First-principles data

According to PET-OMat-S (machine-learned potential), YAlBN3 (P3m1, #156) has a softest optical mode frequency at q = 0 (negative if unstable) of -174.9 cm^-1.

At the r²SCAN level, Zr2SbN2 (I4/mmm, #139) (P = 2 GPa) shows a softest optical mode frequency at q = 0 (negative if unstable) of 38.32 cm^-1.

According to GGA-PBEsol, ordered AlP0.5Sb0.5 (P3m1, #156) ([11-20] axis strained uniaxially by -1%) has a softest optical mode frequency at q = 0 (negative if unstable) of 61.04 cm^-1.

At the GGA-PBE level, In6SbAs2P3 (P31m, #157) (biaxial ε∥ = +1%, (0001) plane) shows a softest optical mode frequency at q = 0 (negative if unstable) of 43.19 cm^-1.

According to r²SCAN+D4, Li6O2ClBr (P4/mmm) (remark: doubtful) has a softest optical mode frequency at q = 0 (negative if unstable) of 122.0 cm^-1.

According to PET-OMAD-S (machine-learned potential), Al6N5As (Pm, #6) has a softest optical mode frequency at q = 0 (negative if unstable) of 113.2 cm^-1.

According to GGA-PBEsol, ScGaAlN3 (I4mm, #107) (biaxial ε∥ = -1%, (001) plane) has a softest optical mode frequency at q = 0 (negative if unstable) of 152.2 cm^-1.

According to SevenNet-l3i5 (machine-learned potential), Co2PtGe (Fm-3m, #225) has a softest optical mode frequency at q = 0 (negative if unstable) of 123.9 cm^-1.

At the PET-OMAD-S (machine-learned potential) level, ferroelectric LiNbO3 (R3c) shows a softest optical mode frequency at q = 0 (negative if unstable) of 155.7 cm^-1.

At the MACE-MPA-0 (machine-learned potential) level, AgAlO2 (R-3m, #166) shows a softest optical mode frequency at q = 0 (negative if unstable) of -37.58 cm^-1.

According to r²SCAN, RuNiSi (F-43m) has a softest optical mode frequency at q = 0 (negative if unstable) of 224.8 cm^-1.

According to MACE-MPA-0 (machine-learned potential), Li4TiCO6 (C2, #5) has a softest optical mode frequency at q = 0 (negative if unstable) of -56.44 cm^-1.

At the r²SCAN level, a sheet of SbI3 (-1.6% biaxial strain in its plane) shows a softest optical mode frequency at q = 0 (negative if unstable) of 31.32 cm^-1.

According to MACE-MPA-0 (machine-learned potential), SnPb7 (Pmm2) has a softest optical mode frequency at q = 0 (negative if unstable) of 11.19 cm^-1.

At the GGA-PBEsol level, KTlCl2 (P-3m1, #164) shows a softest optical mode frequency at q = 0 (negative if unstable) of 40.34 cm^-1, an average high-frequency dielectric constant of 3.262, a directionally averaged long-wavelength refractive index of 1.806 and a birefringence (ne − no) of -0.014.

According to revTPSS, L10 PtPd (biaxial ε∥ = -1.5%, (001) plane) has a softest optical mode frequency at q = 0 (negative if unstable) of 151.4 cm^-1.

According to LDA, AlBNAs (P-6m2, #187) has a softest optical mode frequency at q = 0 (negative if unstable) of -67.38 cm^-1.

According to MACE-MPA-0 (machine-learned potential), CaRhO2S (P4/mmm, #123) has a softest optical mode frequency at q = 0 (negative if unstable) of -286.7 cm^-1.

At the MACE-MPA-0 (machine-learned potential) level, Si3GeSn2 (F222, #22) shows a softest optical mode frequency at q = 0 (negative if unstable) of 35.42 cm^-1.

At the r²SCAN+D3(BJ)-ATM level, Sc4AlN5 (C2/m) shows a softest optical mode frequency at q = 0 (negative if unstable) of 202.4 cm^-1, an average high-frequency dielectric constant of 8.776 and a directionally averaged long-wavelength refractive index of 2.962.

According to PET-MAD-S 1.6 (machine-learned potential), K2FCl (P4/mmm) has a softest optical mode frequency at q = 0 (negative if unstable) of -67.84 cm^-1.

According to EAM (force field), tetrataenite (NiFe) ([001] axis strained uniaxially by +3%) has a softest optical mode frequency at q = 0 (negative if unstable) of 184.9 cm^-1.

According to PET-OMat-S (machine-learned potential), Ti3PtSi4 (Pm, #6) has a softest optical mode frequency at q = 0 (negative if unstable) of 78.47 cm^-1.

At the PBE+D3(BJ) level, ordered In0.25Ga0.75Se0.75S0.25 (P3m1, #156) (P = 4 GPa) shows a softest optical mode frequency at q = 0 (negative if unstable) of 35.33 cm^-1.

According to MACE-MPA-0 (machine-learned potential), ZrSnSe4 (Imma, #74) has a softest optical mode frequency at q = 0 (negative if unstable) of 31.31 cm^-1.

At the GGA-PBEsol level, wurtzite Si0.5Ge0.5 ([11-20] axis strained uniaxially by +2.4%) shows a softest optical mode frequency at q = 0 (negative if unstable) of 63.81 cm^-1.

At the GGA-PBEsol level, rock-salt AlN (biaxial ε∥ = +2%, (111) plane) shows a softest optical mode frequency at q = 0 (negative if unstable) of 418.3 cm^-1, an average high-frequency dielectric constant of 5.288, a directionally averaged long-wavelength refractive index of 2.300 and a birefringence (ne − no) of -0.031. In experiments on unstrained AlN (P63mc), the electronic permittivity is 4.6 and the refractive index is 2.2.

At the PBE+D3(BJ) level, wurtzite GaN shows a softest optical mode frequency at q = 0 (negative if unstable) of 136.7 cm^-1, an average high-frequency dielectric constant of 5.865 and a directionally averaged long-wavelength refractive index of 2.422. In experiments on it, the electronic permittivity is 5.35 (hexagonal, 298 K) and the refractive index is 2.33 (hexagonal, at 1240 nm, at 1 eV).

According to MACE-MPA-0 (machine-learned potential), PtIrAlAs (Pmn21, #31) has a softest optical mode frequency at q = 0 (negative if unstable) of 58.15 cm^-1.

At the GGA-PBE level, clausthalite (PbSe) (biaxial ε∥ = -1.6%, (001) plane) shows a softest optical mode frequency at q = 0 (negative if unstable) of 26.72 cm^-1.

At the r²SCAN level, MgIr2Al (Fm-3m, #225) (cell parameters taken from MgIr2Si) shows a softest optical mode frequency at q = 0 (negative if unstable) of 169.5 cm^-1.

At the SevenNet-0 (machine-learned potential) level, ordered CdS0.5Se0.5 (P-6m2, #187) (biaxial ε∥ = +2.4%, (0001) plane) shows a softest optical mode frequency at q = 0 (negative if unstable) of 39.85 cm^-1.